First-principles data

Calculations on a surface Ta atom (bonded to 5 N, and to O of the adsorbate; 0.3 Å below the adsorbate-free surface's top heavy atom) beside reacted MoOCl4 (split into Cl4Mo (on N and Ta) and O (on Ta)) on bare cubic TaN(100), distorted (coverage 0.65 per nm²) with PBEsol ΔSCF on r²SCAN+rVV10 geometries (remark: its lab check passed, but had no case like this; the thin slab distorts; the surface is metastable, as it has a lower form; the slab is probably too thin, so it may be 0.4 eV off; its calibration, in a metal, may not carry over; other products may be lower) yield a binding energy of the Ta 4f7/2 photoemission line (zero at the Fermi level, calibrated using one measured line) of 24.53 eV.

Calculations on one impact of a neutral 50 eV Ar atom on pristine Si(100) in the p(2×2) asymmetric-dimer structure (incident at 55° from the normal, on a line that passes 1.52 Å from Si 0.7 Å below the top and 1.34 Å from Si 1.4 Å below the top, slab at 0 K) with r²SCAN+rVV10 on r²SCAN geometries (remark: not checked against measurements; not converged with the k-mesh; one trajectory, not a mean) yield a total-energy difference, final state (relaxed slab, departed species at rest) minus initial state (undisturbed slab, free projectile) of 6.68 eV.